Computed values

PBE+TS predicts that HgIBr (space group Cmc2_1, No. 36) (scheme: TS, parts: molecules) has a volume in PBE+TS of 38.82 Å³ per atom and a lattice energy in PBE+TS of 69.5 kJ/mol.